crystal & space group & theory & result \\
\hline
Cm2O2(CO3) & Cmcm & DFT (r2SCAN) & total moment μ$_{tot}$ 0.00 μB per formula unit \\
BaV$_{2}$TeO$_{8}$ & #12 & r²SCAN shifted to the HSE06 gap & RI at 589 nm (vibration direction 25° from a) 2.26; principal refractive index at 589 nm (axis inclined 22° to c) 2.31; refractive index at 589 nm for light polarized along b 2.42 \\